Cd4 Cu3 [I4/mmm, No. 139]
functional: DFT (r2SCAN)
density of states within about 0.2 eV of the Fermi energy: 0.251 states/eV per atom

TiTaCu5Pt [Pmm2]
functional: revTPSS
density of states within about 0.2 eV of the Fermi energy: 0.700 states/eV per atom

ordered In0.75Al0.25P [R-3m, No. 166], at a pressure of 6 GPa
functional: BEEF-vdW
remark: doubtful: the k-mesh, or the interpolation on it, may be too coarse
density of states within about 0.2 eV of the Fermi energy: 0.453 states/eV per atom

Ti5Mo4 [P-3m1]
functional: DFT-LDA
density of states within about 0.2 eV of the Fermi energy: 1.194 states/eV per atom

ZrAl6 [Fm-3m]
functional: WC
remark: doubtful
density of states within about 0.2 eV of the Fermi energy: 0.473 states/eV per atom

FeAlSn [I4mm]
functional: DFT (PBEsol)
density of states within about 0.2 eV of the Fermi energy: 0.211 states/eV per atom
mean magnitude of the group velocity on the Fermi surface: 5.523 10⁵ m/s
near-EF spin polarization: 74.68 %
isotropic shear modulus μ (Hill approximation): 61.53 GPa
Hill Young's modulus EH: 159.2 GPa
elastic modulus C11: 182.2 GPa

Cd4Sb2Se [I4/mmm]
functional: hybrid DFT (HSE06)
density of states within about 0.2 eV of the Fermi energy: 0.316 states/eV per atom

Br3 Cl1 V1 [Pmn21, No. 31], at a pressure of 2 GPa
functional: mBEEF
density of states within about 0.2 eV of the Fermi energy: 0.837 states/eV per atom
near-EF spin polarization: 100 %
largest atomic spin magnetic moment: 1.271 Bohr magnetons